Crystal; Space group; System; Functional; Result
Sc2RhCoGa4; Amm2, orthorhombic; -; r2SCAN; "ρ 6.907 g/cm³; mean distance to the closest neighbouring atom 2.513 Å; lattice constant a 6.554 Å; lattice constant b 4.088 Å; lattice parameter c 9.523 Å; mean distance d_avg of the 9 nearest atoms from the Rh site 2.633 Å"
AgZnCdTlS4; Ama2, orthorhombic; -; HSE06; "ρ 5.324 g/cm³; mean distance to the closest neighbouring atom 2.452 Å; lattice constant a 8.178 Å; lattice constant b 8.206 Å; lattice parameter c 11.49 Å"
KMgAsO4; I-4, tetragonal; -; PBEsol; "ρ 2.723 g/cm³; mean distance to the closest neighbouring atom 1.883 Å; lattice constant a 5.591 Å; lattice parameter c 7.895 Å; mean distance d_avg of the 4 nearest atoms from the K site 2.704 Å"
Nb2SSeTe2; P3m1, trigonal; P3m1-type order, 4% pairs of dissimilar atoms; r2SCAN+D3(BJ); "ρ 6.397 g/cm³; mean distance to the closest neighbouring atom 2.639 Å; lattice constant a 3.529 Å; lattice parameter c 26.57 Å"
Hg4Sn4PNAs6; P1, triclinic; -; PBEsol; "ρ 7.098 g/cm³; mean distance to the closest neighbouring atom 2.455 Å; lattice constant a 7.120 Å; lattice constant b 7.237 Å; lattice parameter c 8.443 Å"
La2Rh2PdSn3; Amm2, orthorhombic; -; r2SCAN; "ρ 8.318 g/cm³; mean distance to the closest neighbouring atom 2.813 Å; lattice constant a 4.537 Å; lattice constant b 4.361 Å; lattice parameter c 19.09 Å; d_avg (Sn site to first-shell neighbours) 2.656 Å"
MoSb2; Pnnm, orthorhombic; -; PBEsol; "ρ 8.178 g/cm³; mean distance to the closest neighbouring atom 2.692 Å; lattice constant a 6.302 Å; lattice constant b 6.877 Å; lattice parameter c 3.181 Å; mean distance d_avg of the 6 nearest atoms from the Mo site 2.710 Å"
MgTe2; R-3m, rhombohedral; -; r2SCAN; "ρ 4.697 g/cm³; mean distance to the closest neighbouring atom 2.840 Å; lattice constant a 4.531 Å; lattice parameter c 16.67 Å; d_avg (Te site to first-shell neighbours) 2.779 Å"
RbKAuP; P21/m, monoclinic; -; HSE06; "ρ 4.845 g/cm³; mean distance to the closest neighbouring atom 2.902 Å; lattice constant a 6.210 Å; lattice constant b 6.366 Å; lattice parameter c 6.391 Å; β (conventional cell) 107.0 °"
Rb2LiI3Br6; C2/m, monoclinic; -; HSE06; "ρ 3.311 g/cm³; mean distance to the closest neighbouring atom 2.747 Å; lattice constant a 18.49 Å; lattice constant b 7.620 Å; lattice parameter c 7.750 Å; β (conventional cell) 107.5 °"
V6CSb; R-3, rhombohedral; -; r2SCAN; "ρ 6.866 g/cm³; mean distance to the closest neighbouring atom 2.096 Å; lattice constant a 7.345 Å; lattice parameter c 6.824 Å; d_avg (V site to first-shell neighbours) 2.001 Å"
Hf2GeSiO8; I-4; -; r2SCAN; "ρ 8.147 g/cm³; mean distance to the closest neighbouring atom 1.781 Å; lattice constant a 4.780 Å; lattice parameter c 10.45 Å; mean distance d_avg of the 8 nearest atoms from the Hf site 2.186 Å"
Hf4Pt4BiSb3; Fmm2; -; r2SCAN+D3(BJ); "ρ 12.46 g/cm³; mean distance to the closest neighbouring atom 2.729 Å; lattice constant a 6.389 Å; lattice constant b 8.511 Å; lattice parameter c 20.28 Å; mean distance d_avg of the 9 nearest atoms from the Pt site 2.786 Å"
Mg9Te2SeC9; P-62m, hexagonal; -; r2SCAN; "ρ 3.439 g/cm³; mean distance to the closest neighbouring atom 1.979 Å; lattice constant a 6.491 Å; lattice parameter c 8.746 Å; d_avg (Mg site to first-shell neighbours) 2.553 Å"
AlB5N5Sb; P-6m2, hexagonal; -; r2SCAN+rVV10; "ρ 2.734 g/cm³; mean distance to the closest neighbouring atom 1.800 Å; lattice constant a 3.117 Å; lattice parameter c 19.69 Å; mean distance d_avg of the 3 nearest atoms from the Sb site 1.800 Å"
Pb2BiNbO6; C2/m, monoclinic; -; r2SCAN; "ρ 8.962 g/cm³; mean distance to the closest neighbouring atom 2.130 Å; lattice constant a 10.10 Å; lattice constant b 5.888 Å; lattice parameter c 6.134 Å; β (conventional cell) 124.3 °"